First-principles data

HSE06 run on alpha-aluminum oxide, Ge atom occupying an Al lattice site paired with an O monovacancy, charge -2, spin 1/2, about C1 symmetry, nucleus: Al with 5 O at 1.84 to 2.03 Å, 2.68 Å from the atom with the most spin finished: e²qQ/h of ²⁷Al = -4.78 MHz, asymmetry parameter η = 0.65, Voronoi spin population of the atom = 0.057 electrons, s-orbital spin population in the atom's PAW sphere = 0.007 electrons, l = 1 component of the spin population in the atom's PAW sphere = 0.011 electrons, Nd↑ − Nd↓ in the atom's PAW sphere = 0.005 electrons
DD-PBE0 on HSE06 geometries run on wurtzite aluminum nitride [P63mc, hexagonal], Mg atom occupying an Al lattice site, charge 0, spin 1/2, about C3v symmetry, nucleus: Al with 4 N at 1.89 to 1.90 Å, 4.24 Å from the atom with the most spin, mean of 6 alike finished: e²qQ/h of ²⁷Al = 1.39 MHz, Voronoi spin population of the atom = 0.001 electrons